Calculated properties

formula, symmetry, case, method, remark, result, experiment
Sr2FeMoO6, Fm-3m, at 2 GPa, PBEsol, doubtful, a-axis lattice constant 7.825 angstrom; density ρ 5.864 g/cm³; ⟨d⟩ from the Fe site to its 6 NNs 1.992 angstrom, "Sr2FeMoO6 (double perovskite, Fm-3m) at ambient pressure: a = 7.888 Å; Sr2FeMoO6 (double perovskite, P4/mmm) at ambient pressure: density 5.714 g/cm³"
Na2PtH6, Fm-3m, -, PET-OMat-S+D3(BJ) (machine-learned potential), -, volume 10 A^3/atom, -
HfTi3Si4, Pmmm, "+4.5% biaxial strain in the (010) plane, other dimensions held", PBE, -, "elastic strain energy 58.27 meV atom⁻¹; average in-plane normal stress (+ tensile, − compressive) 11.91 GPa", -
ScLuAl2O6, P-3m1, -, PBEsol, -, formation energy per atom -3.3 eV per atom, -
In2GaN3, Cm, -0.5% biaxial strain in the (010) plane, GFN1-xTB (tight binding), -, "elastic strain energy 0.364 meV atom⁻¹; average in-plane normal stress (+ tensile, − compressive) -0.747 GPa", -
AgBiPI, Pm, at 1.5 GPa, LAK, doubtful, average DOS within approximately ±0.2 eV of the Fermi level 0.234 states/eV per atom, -
LiV2O4 spinel, -, -4.5% uniaxial strain along [001], LDA, -, average DOS within approximately ±0.4 eV of the Fermi level 0.677 states/eV per atom; spin polarization ratio near the Fermi energy 54.63 %; largest atomic spin magnetic moment 0.962 Bohr magnetons, -
YSc6InN8, C2/m, "+3% biaxial strain in the (001) plane, other dimensions held", PBEsol, -, computed bandgap 0.4 eV, -